Computed values

Calculations on AgInBi (space group Imm2) (+1% uniaxial strain along [010]) with DFT (PBEsol) yield a volume of 24.0 Å³ per atom.
With PBE+U, we obtain for InVNbO₆ (space group P4₂nm) a lattice constant a of 4.765 Å and a lattice constant c of 9.464 Å.
Calculations on ZrTi₃O₈ (space group P-4m2) (-2.4% biaxial strain in the (110) plane) with GFN1-xTB (tight binding) yield an electron effective mass of 1.17 electron masses.
Calculations on t-ZrO₂ with r2SCAN meta-GGA (remark: doubtful: it includes the strain energy of another functional's geometry) yield an energy relative to the fluorite structure of -27.70 meV/atom.
With PBE+D3(BJ), we obtain for La₃AgSiS₇ (space group P6₃) (-1.5% biaxial strain in the (0001) plane, other dimensions held) a hole mass (harmonic mean over directions) of 1.128 m_e.
Calculations on KNaFeF4 (space group I4mm) (at 9 GPa) with DFT (PBEsol) yield a magnetic moment of 0.00 μB per atom.
Calculations on HfTiNbVN₄ (space group P2/m) with DFT (PBEsol) yield a mean distance from the V site to its 6 nearest neighbours of 2.156 Å.
Calculations on WMoS3Se (space group P3m1) with PET-OMAD-S+D3(BJ) (machine-learned potential) yield a volume of 16.9 Å³ per atom.
Calculations on Pt₃Cu₂Hg₃ (space group P4mm) (-0.5% biaxial strain in the (001) plane) with DFT (PBEsol) yield a strain normal to the (001) plane of 0.788 %.
Calculations on CoAl₅ (space group R-3c) with PET-OMat-S (machine-learned potential) yield a bulk modulus of 117 GPa.
Calculations on GaAlP₂ (space group R3m) with MACE-MPA-0+D3(BJ) (machine-learned potential) yield a volume of 20.2 Å³ per atom.
Calculations on IrCo₂NiSi₄ (space group Pm) with DFT (PBEsol) yield a volume of 12.1 Å³ per atom.